- reaction IrCp(CO)2* → Ir(cyclo[CCHCHCHCH])(CO)2* + H* on Ir(211) precovered with 7.7 CO per nm², 1.82 nm² cell: harmonic transition-state theory on optB88-vdW//rev-vdW-DF2 (remark: the same calculation in rev-vdW-DF2 missed its lab check on clean surfaces' barriers; may be too fast, as any rise to the separated fragments isn't counted) log10(sr) at 300 °C, with sr the reactive sticking coefficient without blocking by the layer 0.0